First-principles data

Sb_Zn-doped Zn2SnO4 (P4122) at 6.25% site fraction, 1.5×10²¹ Sb/cm³, periodic array of neutral dopants, site beside 4 O, at the undoped r2SCAN lattice, site symmetry 2 / DFT-r2SCAN (remark: not checked against measurements) / (c − c₀)/c₀ expected on cell optimisation: 1.003 % / in-plane lattice strain (⊥ c) on relaxing the cell: 0.768 % / linear lattice strain per unit dopant concentration: 5.49 Å^3 / calculated strain-induced band-gap shift (dopant lattice strain only): -0.110 eV
P-4m2 phase of Si3Ge with tellurium substituted for 0.694% of its silicon atoms (2.5×10²⁰ dopants per cm³), ordered alloy, periodic array of neutral dopants, site beside 2 Si and 2 Ge, at the undoped r2SCAN lattice, site symmetry mm2 / DFT-r2SCAN (remark: not checked against measurements; another form is close in energy, and other methods may prefer it) / (c − c₀)/c₀ expected on cell optimisation: 0.124 % / in-plane lattice strain (⊥ c) on relaxing the cell: 0.080 % / linear lattice strain per unit dopant concentration: 3.77 Å^3 / calculated strain-induced band-gap shift (dopant lattice strain only): 0.004 eV